{"compound": "O3-LiVO2", "method": "PBE0", "remark": "in its own antiferromagnetic order", "net spin moment [μB per atom]": 0.00}
{"compound": "GdAlO3 perovskite", "space_group": "Pnma", "method": "revPBE", "remark": "in its own antiferromagnetic order", "net spin moment [μB per atom]": 0.00}